Computed values

Within PET-MAD-S 1.6+D3(BJ) (machine-learned potential), SnGeO4 [Cmmm] (+0.8% uniaxial strain parallel to [100]) is found to have a V/N of 10.7 Å^3/atom.
Within PBEsol, In3B2As5 [Cm] (on the lattice of Ga3B2As5) is found to have an average nearest-neighbor distance ⟨d_NN⟩ of 2.333 angstrom and a mean distance d_avg of the 4 nearest atoms from the In site of 2.651 angstrom.
PbSnSSe [R3m] was studied in PBEsol, where its cell length a equals 4.187 angstrom, its length of lattice vector c equals 20.51 angstrom, its crystallographic density D_x equals 6.989 g/cc, its average nearest-neighbor distance ⟨d_NN⟩ equals 2.924 angstrom, its smallest first-neighbour distance of selenium equals 2.970 angstrom and its distance from Se to its farthest first-shell neighbor equals 3.034 angstrom.
Within PBEsol, a 2D slab of SrPbPCl is found to have an average nearest-neighbor distance ⟨d_NN⟩ of 2.812 angstrom, a separation of the outermost nuclei along the surface normal of 4.798 angstrom, a cell length a of 4.164 angstrom and a mean distance d_avg of the 3 nearest atoms from the Cl site of 2.839 angstrom.
silver phosphide [Pmm2] was studied in r2SCAN, where its V/N equals 17.1 Å^3/atom.
K3RbF4 [Cmmm] was studied in PET-MAD-S 1.6 (machine-learned potential), where its E_f equals -2.94 eV atom⁻¹.
VMoS4 [P-6m2] was studied in PBE+D3(BJ), where its V/N equals 16.9 Å^3/atom.
white tin (tin) ((001)-plane biaxial strain: +1%) was studied in PBE+D3, where its theoretical band-gap energy equals 0.00 eV. Experiment gives unstrained Sn (I41/amd) a band gap of 0 eV (a metal, no gap).
Y2Ga3AlN6 [Cm] was studied in HSE06, where its theoretical band-gap energy equals 2.79 eV.
CdZn3O4 [P3m1] (uniaxial ε_[0001] = +4.5%, ε_⊥ = 0) was studied in PBEsol, where its average nearest-neighbor distance ⟨d_NN⟩ equals 2.019 angstrom, its smallest first-neighbour distance of oxygen equals 1.978 angstrom and its distance from O to its farthest first-shell neighbor equals 2.249 angstrom.
CeYCo4Si4 [C2/m] was studied in PET-OMat-S (machine-learned potential), where its isotropic shear modulus μ (Hill approximation) equals 88.73 GPa and its Young's modulus (Voigt–Reuss–Hill average) equals 219.5 GPa.
Within r2SCAN, Y3Si6N11 [P4bm] is found to have a cell length a of 9.898 angstrom, a length of lattice vector c of 4.849 angstrom, a crystallographic density D_x of 4.120 g/cc, an average nearest-neighbor distance ⟨d_NN⟩ of 1.811 angstrom, a smallest first-neighbour distance of yttrium of 2.340 angstrom and a distance from Y to its farthest first-shell neighbor of 2.546 angstrom.
Within PBE+D3(BJ), SnSSe [P6_3mc] ((0001)-plane biaxial strain: +0.8%) is found to have a V/N of 24.2 Å^3/atom.
Within PBEsol, yttrium oxyselenide [I4/mmm] is found to have an E_f of -3.17 eV atom⁻¹.
Within PBEsol0, scandium aluminate [R-3c] is found to have a theoretical minimum vertical band gap of 6.529 eV.
Within LDA (VWN), InGaO3 II (fixed LuGaO3 cell) is found to have a theoretical minimum vertical band gap of 1.684 eV. Experiment gives unstrained InGaO3 (β-Ga2O3 type, C2/m) a band gap of 3.3 eV (approximate).
Within TPSS, rock-salt AgF [Fm-3m] (+2.4% uniaxial strain along [001]) is found to have a mean carrier speed at the Fermi energy of 2.344 10⁵ m/s.
W2VCrN4 [Pmm2] (+2% uniaxial strain along [100]) was studied in PBE, where its electronic density of states near the Fermi level (within about 0.4 eV) equals 0.557 states/eV per atom, its energy relative to the unstrained structure equals 5.554 meV/atom and its uniaxial stress σ (positive in tension) equals 9.337 GPa.
Al6P5N [P31m] ((0001)-plane biaxial strain: +2.4%) was studied in PET-OMAD-S (machine-learned potential), where its energy relative to the unstrained structure equals 12.94 meV/atom and its average in-plane normal stress (+ tensile, − compressive) equals 4.561 GPa.
ZrVSe4 [Pc] ((001)-plane biaxial strain: -3.6%) was studied in RPBE, where its electronic density of states near the Fermi level (within about 0.4 eV) equals 0.341 states/eV per atom, its spin polarization near E_F equals 66.04 % and its maximum local spin moment equals 1.288 μB.
Within PBEsol, Pt2Co2GeSi3 [Pm] is found to have an E_f of -0.65 eV atom⁻¹.
Within PBE, Ta3SbO10 [Pmm2] is found to have a V/N of 12.8 Å^3/atom.
Within MACE-MPA-0 (machine-learned potential), SrPbHf2O6 [I4mm] is found to have a wavenumber of the lowest-lying optical phonon at the Brillouin zone centre (negative if imaginary) of -110.9 cm⁻¹.
A 2D slab of magnesium iodide (ε_yy = +1.6%, other strain components zero, y in-plane and ⊥ shortest lattice vector) was studied in PBEsol (remark: doubtful; without LO-TO splitting), where its highest phonon wavenumber at q = 0 (without LO–TO splitting) equals 286 cm⁻¹.
Within PBE, CdZn2O3 [P3m1] is found to have a V/N of 13.8 Å^3/atom.
Within PBE, PbZn4S5 [I-4m2] (remark: doubtful) is found to have a harmonic mean of the directional hole effective masses of 0.400 m_e.
Within LDA, TaGeSi [Cm] is found to have a crystallographic density D_x of 10.45 g/cc, an average nearest-neighbor distance ⟨d_NN⟩ of 2.674 angstrom, a cell length a of 12.45 angstrom, a b-axis length of 4.658 angstrom, a length of lattice vector c of 4.736 angstrom and a conventional unit cell angle β of 102.0 degrees.
Within SCAN, manganese iodide [C2/m] (uniaxial ε_[010] = +1.6%, ε_⊥ = 0) is found to have a net magnetization of 0.00 μB/atom.
Hf2Ni2Sn [P4/mbm] was studied in r2SCAN (remark: doubtful: it includes the strain energy of another functional's geometry), where its E_f equals -0.58 eV atom⁻¹.
Within vdW-DF-C09, WMoSe2Te2 [P-6m2] is found to have a theoretical band-gap energy of 0.73 eV.
Within PBEsol, InGa2Al3P6 [Cm] (on the lattice of InGa2Al3As6) is found to have an average nearest-neighbor distance ⟨d_NN⟩ of 2.462 angstrom and a mean distance d_avg of the 4 nearest atoms from the P site of 2.487 angstrom.
LiSbSe2 [I4_1/amd] ((100)-plane biaxial strain: +1.5%) was studied in PBEsol, where its theoretical band-gap energy equals 0.00 eV.